compound; system; method; remark; result
bare W(110); "reaction AlMe3 → AlMe2* + Me* (AlMe3 = trimethylaluminium) at a full inhibitor layer of bis(dimethylamino)dimethylsilane (bound by SiMe2(NMe2)2 → SiC4H12N* + C2H6N*; 1.3 per nm²), 1.48 nm² cell, gas at 10 Pa"; transition-state theory on rev-vdW-DF2//r2SCAN+rVV10; "not checked against measurements; from a constrained structure, not a true saddle; the top may be a constrained point on the way into the layer; with estimated vibrations"; log10 k_fwd (k_fwd in s⁻¹, adsorbed reactant) at 250 °C 7.0
a-Al2O3 slab with 7.2 surface OH per nm²; "reaction [C5H7O2]* + AlMe2(OiPr) → Me* + [C5H7O2]AlMe(OiPr)* (AlMe2(OiPr) = isopropoxodimethylaluminium) at a full inhibitor layer of acetylacetone (enol) (bound by Hacac + OH* → C5H7O2* + H2O; 3.6 per nm²), less one molecule per cell,, 1.11 nm² cell, gas at 10 Pa"; transition-state theory on rev-vdW-DF2//r2SCAN+rVV10; "not checked against measurements; a higher saddle may lie on the way; one patch of a glass that a learned potential made; the slab has a lower form; with estimated vibrations"; log10 k_fwd (k_fwd in s⁻¹, adsorbed reactant) at 250 °C 0.5
a-HfO2 slab with 6.7 surface OH per nm²; "reaction MoCl5 → MoCl4* + Cl* at a full inhibitor layer of ethanol (bound by EtOH + OH* → C2H5O* + H2O; 5.9 per nm²), 1.19 nm² cell, gas at 10 Pa"; transition-state theory on rev-vdW-DF2//r2SCAN+rVV10; "not checked against measurements; from a constrained structure, not a true saddle; one patch of a glass that a learned potential made; with estimated vibrations"; log10 k_fwd (k_fwd in s⁻¹, adsorbed reactant) at 400 °C -1.0
clean Cu(111); "reaction CoCp2 → C10H9Co* + H* (by C-H scission; CoCp2 = bis(cyclopentadienyl)cobalt) at a full inhibitor layer of butanethiol (bound by BuSH → C4H9S* + ½ H2; 6.1 per nm²), 1.48 nm² cell, gas at 10 Pa"; transition-state theory on rev-vdW-DF2//r2SCAN+rVV10; "not checked against measurements; a structure isn't fully relaxed; a surface atom is drawn up, over an unknown barrier; from a constrained structure, not a true saddle; includes a rearrangement of the surface; the inhibitors move aside, over an unknown barrier; with estimated vibrations"; log10 k_fwd (k_fwd in s⁻¹, adsorbed reactant) at 250 °C -26.0
a-SiO2 slab with 4.1 surface OH per nm²; "reaction [C5H9O2]* + MoCl5 → Cl* + [C5H9O2]MoCl4 at a full inhibitor layer of pivalic acid (bound by tBuCOOH + OH* → C5H9O2* + H2O; 2.8 per nm²), less one molecule per cell,, 1.45 nm² cell, gas at 10 Pa"; transition-state theory on rev-vdW-DF2//r2SCAN+rVV10; "not checked against measurements; a higher saddle may lie on the way; an unconfirmed saddle; one patch of a glass that a learned potential made; the slab has a lower form; with estimated vibrations"; log10 k_fwd (k_fwd in s⁻¹, adsorbed reactant) at 400 °C -4.5
NH2/NH-terminated amorphous Si3N4 (4.3 NH2/nm², 4.3 NH/nm²); "reaction Ru(PhEt)(Et-chd) → Ru(PhEt)* + Et-chd (Ru(PhEt)(Et-chd) = (1-ethyl-1,4-cyclohexadiene)(ethylbenzene)ruthenium) at a full inhibitor layer of acetylacetone (enol) (bound by Hacac + NH2* → C5H7O2* + NH3; 3.4 per nm²), 1.16 nm² cell, gas at 10 Pa"; transition-state theory on HSE06-D3(BJ)//r2SCAN+rVV10; "not checked against measurements; crowded by its periodic images; from a constrained structure, not a true saddle; its edge-sharing tetrahedra may be unusually reactive; one patch of a glass that a learned potential made; the slab has a lower form; with estimated vibrations"; log10 k_fwd (k_fwd in s⁻¹, adsorbed reactant) at 250 °C -39.0
Cu2O(100) with 5.6 bridging OH per 100 Å² (model for the native oxide on copper); "reaction O-H* + Ru(tmm)(CO)3 → O-Ru(CO)3(tmm·H)* (Ru(tmm)(CO)3 = tricarbonyl(trimethylenemethane)ruthenium) at a full inhibitor layer of butanethiol (bound by BuSH + OH* → C4H9S* + H2O; 5.6 per nm²), less one molecule per cell,, 1.43 nm² cell, gas at 10 Pa"; transition-state theory on HSE06-D3(BJ)//r2SCAN+rVV10; "not checked against measurements; from a constrained structure, not a true saddle; with estimated vibrations"; log10 k_fwd (k_fwd in s⁻¹, adsorbed reactant) at 250 °C -33.5
amorphous WO3 with 4.1 OH per nm² (a model of tungsten's native oxide); "reaction O-[C3H9Si]* + Hf(NMe2)4 → O-Hf(NMe2)3* + [C3H9Si]NMe2 (Hf(NMe2)4 = tetrakis(dimethylamido)hafnium) at a full inhibitor layer of (dimethylamino)trimethylsilane (bound by SiMe3(NMe2) + H* → SiC3H9* + C2H7N; 2.7 per nm²), less one molecule per cell,, 1.46 nm² cell, gas at 10 Pa"; transition-state theory on HSE06-D3(BJ)//r2SCAN+rVV10; "not checked against measurements; from a constrained structure, not a true saddle; one patch of a glass that a learned potential made; the constraint may raise the top; with estimated vibrations"; log10 k_fwd (k_fwd in s⁻¹, adsorbed reactant) at 250 °C -17.4